According to r²SCAN + one-dimensional multiphonon theory with HSE06 coupling, Mg on Zn's site next to a vacancy of Zn in InGaZnO4 (P2/m) (with its cations ordered, net spin 1 μB at charge +1 and 0 μB at charge 0) (remark: one charge is never the lowest (negative U); the spin is unsure; from an extrapolated curve; other routes probably dominate; such values missed their lab check badly, and real capture can be far faster) has an electron capture cross section by direct multiphonon emission at room temperature for the defect in charge state +1 of 3.5e-15 cm².
According to DD-r²SCAN + one-dimensional multiphonon theory with HSE06 coupling, a vacancy of Ti in rutile TiO2 (P42/mnm) (net spin 1 μB at charge -1 and 0 μB at charge -2, in a metastable form at charge -2) (remark: one charge is never the lowest (negative U); depends on the cell's size; the host also self-traps holes; from an extrapolated curve; near or past the s-wave limit, so it only shows fast capture; such values missed their lab check badly, and real capture can be far faster) has a direct non-radiative multiphonon capture cross-section for holes at room temperature, defect initially in charge state -2 of 1.5e-14 cm².
According to r²SCAN + one-dimensional multiphonon theory with HSE06 coupling, the Ga-vacancy pair (Ga(Al)–Vac(N)) in 2H-aluminum nitride (total spin moment of 0 μB in the +1 charge state and 1 μB in the 0 charge state) (remark: from an extrapolated curve; other routes probably dominate; such values missed their lab check badly, and real capture can be far faster) has an electron capture cross section by direct multiphonon emission at room temperature for the defect in charge state +1 of 4.1e-16 cm².
According to HSE06 + one-dimensional multiphonon theory, the C-S pair (C(Si)–S(Si)) in c-silicon (total spin moment of 1 μB in the +1 charge state and 0 μB in the 0 charge state) (remark: other routes probably dominate; such values missed their lab check badly, and real capture can be far faster) has an electron capture cross section by direct multiphonon emission at room temperature for the defect in charge state +1 of 4.1e-21 cm², an electron capture cross section by direct multiphonon emission at 150 K for the defect in charge state +1 of 4.3e-22 cm², an electron capture cross section by direct multiphonon emission at 450 K for the defect in charge state +1 of 3.9e-20 cm², a direct multiphonon electron capture coefficient at room temperature for the defect in charge state +1 of 8.5e-14 cm³/s and an activation energy of the electron capture cross-section near 300 K, charge state +1 of 0.13 eV.